r2SCAN+U gives YAcCr2O8 (space group F222, #22) a minimum chromium–oxygen bond distance d_min of 1.69 Å, a minimum yttrium–oxygen bond distance d_min of 2.39 Å and a minimum actinium–oxygen bond distance d_min of 2.48 Å.
r2SCAN meta-GGA gives Nb3Rh2Pt3 (space group Pmmm) an average net Bader charge per Nb atom of 1.26 e, an average net Bader charge per Rh atom of -0.55 e and an average net Bader charge per Pt atom of -0.89 e.
r2SCAN meta-GGA predicts that YAg2Si2 (space group I4/mmm) has an absorptive part ε2 of the interband dielectric function averaged from 800 to 2500 nm of 27.
r2SCAN meta-GGA predicts that AgHfO(AsO4) (space group C2/c, #15) has a conduction-band effective mass along b of 0.37 m_e, a CB effective mass me* at 12° from the a* direction of 0.46 m_e and a conduction-band effective mass at 12° from the c axis of 0.59 m_e.
Experiment gives Ca5Si2O8(SO4) (Pnma) a density of 2.95 g/cm³ (silicocarnotite type, single crystal, measured density). r2SCAN meta-GGA predicts that sulfospurrite (Ca5Si2O8(SO4)) has a modulus of rigidity of 40.7 GPa, a modulus of elasticity in tension of 104 GPa, a Poisson's coefficient ν of 0.28, a density ρ of 2.99 g/cm³, a bulk modulus of 77.3 GPa and a universal elastic anisotropy (AU) of 0.26.
r2SCAN+rVV10 predicts that BaSrIn2Cl6 (space group R3) has a barium 5p occupation number per atom of 6.0, an occupied Ba 5p band center relative to the valence band maximum of -11.99 eV, an indium 5s occupation number per atom of 1.9, an occupied In 5s band center relative to the valence band maximum of -2.12 eV, an indium 5p occupation number per atom of 0.9 and a chlorine 3p occupation number per atom of 5.7.
r2SCAN + spin-orbit coupling predicts that Sc2MnCo3 (space group P6_3/mmc, #194) has a magnetic anisotropy constant K of 0.32 MJ/m³, a magnetic anisotropy ΔE of 0.043 meV per magnetic atom, an anisotropy field Ba of 0.92 T, a κ (magnetic hardness) of 0.73, an upper bound on (BH)_max of 151 kJ/m³ and a spin magnetisation of 0.87 T.
r2SCAN meta-GGA predicts that Mg2IrPt (space group P4/mmm, #123) has a modulus of rigidity of 65.5 GPa, a modulus of elasticity in tension of 171 GPa, a Poisson's coefficient ν of 0.31, a density ρ of 12 g/cm³, a bulk modulus of 147 GPa and a universal elastic anisotropy (AU) of 1.4.